substitutional Si on the Hf site near the interface of orthorhombic Hf₀.₅Zr₀.₅O₂(100) on amorphous SiO₂, 0.1 Å into the amorphous SiO2 from interface 1, at a site bonded to 6 O, Fermi level at the VBM of orthorhombic Hf0.5Zr0.5O2, against Si and hcp Hf by r²SCAN (remark: one site in one model; includes a wider rearrangement of the stack; not converged with the cell's size; not checked against measurements) -> ΔHf (q = 0) 2.88 eV, ΔHf (q = -1) 7.61 eV, ΔHf (q = -2) 11.37 eV
aminated monoclinic HfO2(001), with 3.8 bridging NH2 and 3.8 bridging OH per nm², surface Hf atom (bonded to 6 O, and to O of the adsorbate; 1.6 Å below the adsorbate-free surface's top heavy atom) beside reacted CoCp(CO)2 (turned into C7H7CoNO2 (with NH2 from the slab, on Hf)), coverage 0.95 per nm² by r2SCAN on r2SCAN+rVV10 geometries (remark: the surface is metastable, as it has a lower form; other products may be lower) -> Bader charge on Hf in the ground state 2.63 e
amorphous In-Zn-O with In:Zn = 1:2, O atom (neighbours Zn at 1.84 Å (which has 3 O), Zn at 1.89 Å (4 O), In at 2.02 Å (5 O); 3.56 Å from the defect) at an O vacancy (charge 0; the missing O was bonded to 1 In and 3 Zn; nearest metals Zn at 1.7 Å, In at 2.4 Å, Zn at 2.4 Å, Zn at 2.7 Å and Zn at 3.0 Å) by LAK on r2SCAN geometries (remark: such values missed their lab check; a learned potential made the glass) -> ¹⁷O C_Q 3.60 MHz, EFG asymmetry parameter η 0.78
Si diffusion along the Σ13 (31-40)[0001] symmetric tilt grain boundary in hcp Ru by r²SCAN (remark: this method missed its lab check) -> migration barrier of the Si_Ru–V_Ru complex in the [0001] direction 1.57 eV, migration barrier of the Si_Ru–V_Ru complex in the [57̄20] direction 2.57 eV, Em(Si_i) along [0001], interstitial or interstitialcy 1.61 eV, Em(Si_i) along [57̄20], interstitial or interstitialcy 2.12 eV
bare bixbyite In2O3(111), F atom (bonded to 3 In of the surface) of reacted WF6 (split into F5W (on In and O) and F (on In)), coverage 0.56 per nm² by PBEsol ΔSCF on r2SCAN+rVV10 geometries (remark: its lab check passed, but had no case like this; other products may be lower) -> F 1s BE (vs. E_vac of the adsorbate-free surface, one-point calibration to experiment) 689.58 eV
first transition state in the aqueous oxidation of the Si-Si bond of SiH3-SiH3 (a cluster model of silicon) by HO2⁻, 1 further explicit water, etchant at 1 mol/L, multistep oxidation; at this point: Si-O forms by B3LYP-D4/C-PCM -> d(Si–Si) for the bond to the leaving group 2.331 Å, imaginary frequency (absolute value) 58 cm-1
NbP (niobium phosphide) (I4₁md), freestanding (112) thin film (t = 0.66 nm), [11̄0] transport at 300 K, asymmetrically terminated film of 6 atomic planes, Nb-terminated top side decorated with ordered N adatoms at an areal density of 3.4 nm⁻² by PBEsol on rescaled r2SCAN geometries (remark: not checked against measurements; functionals differ widely on its moments; very sensitive to the Fermi level) -> ballistic conductance per width G/W at -0.2 eV relative to the Fermi level 2.23 G₀/nm, ballistic conductance per width G/W at -0.1 eV relative to the Fermi level 2.02 G₀/nm, ballistic conductance per width G/W at +0.1 eV relative to the Fermi level 3.22 G₀/nm, ballistic conductance per width G/W at +0.2 eV relative to the Fermi level 3.41 G₀/nm
amorphous Ga-Zn oxide (Ga:Zn = 5:1), H atom (neighbours Ga at 1.61 Å (which has 4 O); nearest O at 2.50 and 2.56 Å) at an O vacancy with one H 2.1 Å away (charge -1; as H on metal; the missing O was bonded to 3 Ga; the metals nearest to the vacant site are Ga at 1.5 Å, Ga at 1.6 Å, Ga at 2.1 Å, Ga at 3.2 Å and Zn at 3.3 Å) by r²SCAN (remark: such values missed their lab check, which had only other elements; a learned potential made the glass; metals trap two of the electrons) -> ²H C_Q 0.061 MHz, EFG asymmetry parameter η 0.24
Au (gold) (Fm3̄m), freestanding (111) thin film (t = 0.71 nm), slab of 3 atomic layers, ordered Cl adlayer (6.8 atoms/nm²) on the top surface by RPBE on rescaled r2SCAN geometries (remark: this method missed its lab check on elements' work functions) -> work function Φ averaged over both faces 5.59 eV
amorphous SiOCN with 11 at.% H (Si₄₀O₄₀N₁₈C₁₀H₁₄ model), reaction Si-C + H2S → Si-SH + H-C of one molecule with one Si-C bond, attack on one representative Si center with 2 O, 1 N and 1 C neighbors, breaking its 1.88 Å bond to C with 2 H and 2 Si neighbors at 106°, 106° and 129° to that bond by r2SCAN on r2SCAN+rVV10 geometries (remark: not checked against measurements; the glass is a bond-switching model) -> energy of the pre-reaction complex relative to the gas-phase molecule and the bare glass 0.80 eV
unpassivated (110) face of rutile-structured TiO₂, ordered monolayer of the carboxylic acid C3H6O2 (R-COOH → RCOO* + H*, R = ethyl, H* on a surface anion) by optB88-vdW on rev-vdW-DF2 geometries (remark: not checked against measurements; sensitive to the slab's thickness; a small difference, which magnifies errors; at one density or more, not every molecule is bonded to the surface; at one density or more, protons moved, so the layer isn't quite the equation's product) -> energy change per molecule added on taking the packing density from 3.49 to 5.23 per nm² (negative if energy is released) -1.1 eV
reaction intermediate for aqueous wet-etch cleavage of the Si-O bond in Si(GeH₃)₃-OH, a cluster representing SiGe, by acid hydrolysis with H₃O⁺, 3 further explicit waters, etchant at 1 mol/L, associative path; at this point: adduct by ωB97M-V/SMD//B3LYP-D4 -> Wiberg bond index (WBI) for the Si-O bond to the departing group 0.23, IAO atomic charge at the Si centre 0.51 e, net atomic charge of the leaving O from IAO population analysis -0.73 e
BeSe (F-43m), in tension along [100], other stresses relaxed by r²SCAN -> lowest phonon frequency at 27.5% tensile strain (small-supercell wavevectors, translational modes excluded, negative if imaginary) 1.35 THz
low-cristobalite SiO₂ (101) facet terminated by single silanols at 4.9/nm², surface O atom (bonded to 2 Si, and to Mg of the adsorbate; 1.7 Å below the adsorbate-free surface's top heavy atom) beside the adsorbed product of the step O-Mg(C5H5)* + O3 → O-Mg(C5H5O3)* (earlier: MgCp2 binds at O-H and loses Cp as CpH), coverage 0.61 × 10¹⁴ cm⁻² by PBEsol ΔSCF on r2SCAN+rVV10 geometries (remark: its lab check passed, but had no case like this; the product may have lower forms) -> O 1s BE (vs. E_vac of the adsorbate-free surface, one-point calibration to experiment) 538.51 eV, binding energy offset of the oxygen 1s photoemission peak from the substrate's own peak 0.57 eV
orthorhombic (Pca2_1) Hf₀.₅Zr₀.₅O₂(001) ferroelectric capacitor with Ti-terminated TiN(111) electrodes at zero bias, film 8 cation planes thick, ordered alloy, rock-salt TiN strained in-plane to the film, abrupt one-domain model, polarization measured against cubic fluorite, W-for-metal substitution in the electrode's first plane at the top interface, polarization away from the top interface by TASK on r2SCAN+rVV10 geometries (remark: not checked against measurements; the film became distorted at an interface) -> out-of-plane electric field in the film (negative when opposite to the polarization) -6.3 MV/cm
(0001)-oriented wurtzite-phase ZnO, surface-hydroxylated to 5.6 bridging OH groups/nm², C atom (in CH3; bonded to 3 H, and to Zn of the surface) of reacted AlMe3 (split into C2H6Al (on O) and CH3 (on Zn)), coverage 0.92 × 10¹⁴ cm⁻² by HSE06 ΔSCF on r2SCAN+rVV10 geometries (remark: not checked against measurements; the slab has an unscreened polarization field; other products may be lower) -> C 1s core-electron binding energy shift (ΔCEBE) relative to C attached to 3 H and Al in an isolated Al(CH3)3 molecule -3.14 eV
2-atom Ta nanocluster on β-Si₃N₄(101̄0) whose surface holds 4.5 NH₂ and 4.5 NH per nm², unreacted with the surface by GGA-PBEsol (remark: the same calculation in r2SCAN+rVV10 missed its lab check; may include a change of the surface itself; rests on an intact structure that is metastable against reacting with the surface; the flat form isn't level) -> heaped or upright minus flat-lying energy difference -0.29 eV
first-order saddle point on the gas-phase protolysis pathway from W(NH₂)Cl₄ + NH₃ to W(NH₂)₂Cl₃ + HCl, on the doublet potential energy surface by ωB97X-D3(BJ) -> imaginary frequency ν‡ (absolute value) 91 cm-1, q_Hirshfeld (first reactant fragment) -0.04 e, summed atomic spin populations Σρ_spin of the reactant 1 fragment 0.99
V₂AlC (vanadium aluminum carbide) (P6₃/mmc), vacancy-mediated niobium diffusion, substitutional on the Al site, paired with V_Al by PBEsol on r2SCAN geometries (remark: not checked against measurements) -> binding energy of the solute–vacancy pair (positive values mean binding) -0.01 eV
SnSSe/ZrSe₂ heterobilayer (SnSSe on top, ordered S-Sn-Se from the bottom) under interlayer sliding from AbC AcB to AbC BaC stacking, site letters run upward, cations lowercase and anions uppercase, layers constrained to equal in-plane lattice constants by optB86b-vdW (remark: not checked against measurements; rough, as the gap is nearly or fully closed) -> change in the electrostatic potential discontinuity, top-side minus bottom-side vacuum -152.1 mV, switchable 2D polarization (half the absolute change in out-of-plane dipole moment per unit area) 0.674 pC/m
the aqueous oxidation of the Si-H bond of SiH2(NH2)-H (a cluster model of hydrogen-rich nitride or polysilazane) by HO2⁻, 3 further explicit waters, etchant at 1 mol/L, multistep oxidation by ωB97M-V/SMD//B3LYP-D4 (remark: this method missed its lab check; the change with temperature is unreliable; probably overstates the barrier, as another protonated group would leave first; probably too high, as this functional overestimates saddles with a long O-O bond) -> Gibbs free energy barrier at 80 °C (largest rise from the reactants or any preceding minimum) 76.1 kJ mol⁻¹, log10(k_Eyring/s⁻¹) per bond at 80 °C with 1 mol/L etchant 1.6
bond-breaking step NH₃* → NH₂* + hydrogen adatom on molybdenum (321) with a preadsorbed NH density of 14.4 nm⁻², supercell area of 1.11 nm² by harmonic transition-state theory on RPBE//rev-vdW-DF2 (remark: the search may have missed a lower arrangement of the layer) -> log₁₀ of the forward rate constant kf (s⁻¹) at 200 °C 7.2, log₁₀ of the forward rate constant kf (s⁻¹) at 300 °C 8.0, log₁₀ of the forward rate constant kf (s⁻¹) at 400 °C 8.7, log10(k_rev/s⁻¹) at 300 °C, per site at unit coverages -2.4
a-InGaZnO₄ (6.9 OH/nm²), band of the O-H stretch of hydrogen-bonded OH bonded to Ga and In (one mode per cell) at the reacting site after the step O-SiH3* + H2O → O-SiH2(OH)* + H2 (earlier: SiH3(NiPr2) binds at O-H and loses NiPr2 as HNiPr2), 1.2 nm² surface cell by GGA-PBEsol (remark: such values missed their lab check in r2SCAN+rVV10; one small patch, and a learned potential made the glass; the product may have lower forms) -> harmonic frequency 2926 cm-1
amorphous multicomponent oxide with In, Ga and Zn cations in a mole ratio of 3:2:1, O atom (bonded to 2 In and 1 Ga; 2.57 Å from the defect) at an O vacancy with one H 2.4 Å away (charge -1; as H on metal; the missing O was bonded to 1 In, 1 Ga and 2 Zn; the metals nearest to the vacant site are In at 1.7 Å, In at 1.9 Å, Ga at 2.5 Å, In at 2.5 Å and In at 3.4 Å) by HSE06 on r2SCAN geometries (remark: such values missed their lab check; a learned potential made the glass; it may ionize in a larger cell; metals trap two of the electrons, and in HSE06 such forms are almost never as stable as charge +1) -> ¹⁷O C_Q 5.51 MHz